First-principles data

1. reaction TiCl4* + Si* → TiCl3* + SiCl* on Si-terminated C54-TiSi2(111) precovered with 8.8 Si per nm², lateral cell area: 1.36 nm²: harmonic transition-state theory on optB88-vdW//rev-vdW-DF2 (remark: the same calculation in rev-vdW-DF2 missed its lab check on clean surfaces' barriers; the barrier may be too low, as DFT didn't follow the whole path; DFT didn't follow the whole path; may be too fast, as any rise to the separated fragments isn't counted) lg(k_f/s⁻¹) at 200 °C, site-normalised, unit coverages 10.0, lg(k_f/s⁻¹) at 300 °C, site-normalised, unit coverages 10.3, lg(k_f/s⁻¹) at 400 °C, site-normalised, unit coverages 10.6